First-principles data

* glassy InGaZnO₄, O atom (bonded to 2 Ga and 1 Zn at 1.83 to 1.96 Å), undefected host, quenched structure no. 8: HSE06 on r2SCAN geometries (remark: such values missed their lab check; a learned potential made the glass) electric quadrupole coupling constant C_Q of the O-17 nucleus 4.64 MHz